Simulation summary

amorphous InGaZnO4 of low density (5.24 g/cm³), O atom (neighbours Ga at 1.83 Å (which has 3 O), Ga at 1.84 Å (4 O), Zn at 2.03 Å (4 O); 3.08 Å from the defect) at an O vacancy holding one H (charge 0; as H on metal; the missing O was bonded to 1 In, 1 Ga and 1 Zn; nearest metals In at 1.5 Å, Ga at 1.8 Å, Zn at 2.2 Å, Zn at 3.4 Å and Zn at 3.5 Å); DFT (r2SCAN) (remark: not checked against measurements; a learned potential made the glass; this form is never the stable one in HSE06); Fermi contact coupling A_iso of ¹⁷O: -80.0 MHz; ¹⁷O hyperfine tensor eigenvalue closest to zero: -69.0 MHz; intermediate-magnitude principal value of the ¹⁷O hyperfine tensor: -70.0 MHz; largest-magnitude principal component of the oxygen-17 hyperfine interaction: -101 MHz
amorphous gallium-zinc oxide (5:1 Ga:Zn), O atom (neighbours Ga at 1.80 Å (which has 3 O), Ga at 1.82 Å (4 O); 3.53 Å from the defect) at an O vacancy holding one H (charge 0; as H on metal; the missing O was bonded to 3 Ga; nearest metals Ga at 1.8 Å, Ga at 1.9 Å, Ga at 2.5 Å, Ga at 3.0 Å and Zn at 3.0 Å); HSE06 on r2SCAN geometries (remark: not checked against measurements; a learned potential made the glass; this form is never the stable one in HSE06); Fermi contact coupling A_iso of ¹⁷O: -33.1 MHz; ¹⁷O hyperfine tensor eigenvalue closest to zero: -3.8 MHz; intermediate-magnitude principal value of the ¹⁷O hyperfine tensor: -4.7 MHz; largest-magnitude principal component of the oxygen-17 hyperfine interaction: -91.0 MHz